Simulation summary

Within HSE06+D3(BJ), orthorhombic ErSeBr (space group Pmmn) (remark: not the ground state; doubtful) is found to have a m<sub>e</sub>* of 5.95 m₀.
Sr2AuSn (space group Amm2) was studied in rev-vdW-DF2 (remark: doubtful: it relaxed to a cell whose proportions differ from the given one's by over 8%), where its mean atomic volume equals 31.9 Å3/atom.
Within r²SCAN, monoclinic Sc<sub>6</sub>AsP<sub>4</sub>Bi (space group C2/m) (in the unit cell of Y<sub>6</sub>AsP<sub>4</sub>Bi) is found to have a near-Fermi-level density of states (DOS, window half-width ≈ 0.4 eV) of 0.142 states/eV per atom.
Within LAK, cubic YGaH<sub>6</sub> (space group Fm-3m) is found to have a mean atomic volume of 14.4 Å3/atom.
orthorhombic RuPd<sub>4</sub>CoSi<sub>3</sub> (space group Amm2) was studied in r²SCAN, where its lowest zone-centre optic mode frequency (negative when imaginary) equals 72.99 1/cm.
Within HSE, Ga5B3N7Sb (space group P3m1) is found to have a theoretical E<sub>g</sub> of 0.00 eV.
cubic LiYNiSn (space group F-43m) was studied in PBEsol+DMFT, where its theoretical E<sub>g</sub> equals 0.42 eV.
tetragonal KLaSn<sub>2</sub>O<sub>6</sub> (space group P4/mmm) (uniaxially strained by +2.4% along [100], zero transverse strain) was studied in GGA-PBEsol (remark: doubtful), where its harmonic mean of the directional hole effective masses equals 1.850 m₀.